First-principles data

| Formula | Symmetry | Case | Method | Remark | ⁹¹Zr principal hyperfine coupling constant of smallest magnitude [MHz] | Intermediate-magnitude principal value of the ⁹¹Zr hyperfine tensor [MHz] | Largest-magnitude principal value of the ⁹¹Zr hyperfine tensor [MHz] |
|---|---|---|---|---|---|---|---|
| m-zirconium dioxide | - | C atom occupying an O lattice site paired with an O vacancy, charge -1, spin 1/2, on the O site with 4 Zr at a mean 2.21 Å and the O site with 3 Zr at a mean 2.09 Å, about C1 symmetry, nucleus: Zr with 6 O at 2.10 to 2.30 Å and 1 C at 2.19 Å, 6.19 Å from the atom with the most spin | hybrid DFT (HSE06) | hardly checked against measurements for such a metal; much of the isotropic part may be the PAW potential's error; the isotropic part is numerically unsure by about 3 MHz; the orbital term is left out, and may be large; the isotropic part lacks core polarization | -11.8 | -12.7 | -16.4 |
| monoclinic HfZrO4 (HZO) | Pc, monoclinic | interstitial H paired with an O self-interstitial, polar orthorhombic phase, Hf and Zr in alternate (001) planes, charge 0, spin 1/2, about C1 symmetry, nucleus: Zr with 8 O at 2.08 to 2.25 Å, 2.23 Å from the atom with the most spin | hybrid DFT (HSE06) | this charge is never the stable one; the isotropic part is numerically unsure by about 3 MHz; the isotropic part lacks core polarization | 11.5 | 12.9 | 14.7 |